carbon-doped o-Hf0.5Zr0.5O2 (Pbcn), dopant content 6.25% of cation sites (0 GPa, Hf15Zr15C2O64 quasirandom supercell, single configuration) was studied in r²SCAN+rVV10, where its effective coordination of C atoms equals 3.0, its average bond length of C equals 1.298 Å, its effective coordination of Hf atoms equals 5.6, its average bond length of Hf equals 2.066 Å, its effective coordination of Zr atoms equals 5.5 and its average bond length of Zr equals 2.083 Å.

the 8-formula-unit anatase TiO2 supercell with 1 C substituted for Ti (SG P1, stress = 0) was studied in r²SCAN+rVV10 (remark: not checked against measurements), where its C-site ECoN equals 3, its max. C displacement from ideal site equals 1.15 Å and its max. O displacement from ideal site equals 0.46 Å.